[harmonic transition-state theory on rev-vdW-DF2] SiClN(CH₃)₂* dissociation into N(CH₃)₂* and SiCl* on the Co/Si-terminated CoSi(100) surface (remark: this method missed its lab check on barriers): log₁₀ of the forward rate constant kf (s⁻¹) at 200 °C = 3.9, log₁₀ of the forward rate constant kf (s⁻¹) at 300 °C = 5.5, log₁₀ of the forward rate constant kf (s⁻¹) at 400 °C = 6.7, log10 of the backward rate constant in site⁻¹ s⁻¹ at 300 °C and unit coverages = 6.3
[harmonic transition-state theory on RPBE//rev-vdW-DF2] splitting of surface-bound HF into adsorbed fluorine and hydrogen atoms on Rh(211): log₁₀ of the forward rate constant kf (s⁻¹) at 200 °C = 7.7, log₁₀ of the forward rate constant kf (s⁻¹) at 300 °C = 8.5, log₁₀ of the forward rate constant kf (s⁻¹) at 400 °C = 9.1, log10 of the backward rate constant in site⁻¹ s⁻¹ at 300 °C and unit coverages = 4.5, log10 of the reaction probability per incident gas molecule at 300 °C = -4.9
[harmonic transition-state theory on optB88-vdW//rev-vdW-DF2] reaction Ru(cymene)(chd)* + O* → Ru(cyclo[CH2CHCHCHCHCH])(cymene)* + OH* on Ru(10-15), chd: 1,3-cyclohexadiene, cymene: p-cymene (remark: the same calculation in rev-vdW-DF2 missed its lab check on barriers; the barrier may be far too high, as the path may not begin at the reactant's lowest pose): log10 of the forward rate constant in site⁻¹ s⁻¹ at 200 °C and unit coverages = -0.8, log10 of the forward rate constant in site⁻¹ s⁻¹ at 300 °C and unit coverages = 1.6, log10 of the forward rate constant in site⁻¹ s⁻¹ at 400 °C and unit coverages = 3.3, log10 of the backward rate constant in site⁻¹ s⁻¹ at 300 °C and unit coverages = -0.2
[harmonic transition-state theory on r²SCAN+rVV10//rev-vdW-DF2] loss of one O atom from adsorbed HCOOH to the Mo(321) surface, leaving CHOH* and O* (remark: the same calculation in rev-vdW-DF2 missed its lab check on barriers): log₁₀ of the forward rate constant kf (s⁻¹) at 200 °C = 8.4, log₁₀ of the forward rate constant kf (s⁻¹) at 300 °C = 9.1, log₁₀ of the forward rate constant kf (s⁻¹) at 400 °C = 9.7, log10 of the backward rate constant in site⁻¹ s⁻¹ at 300 °C and unit coverages = -1.0, log10 of the reaction probability per incident gas molecule at 300 °C = 0.0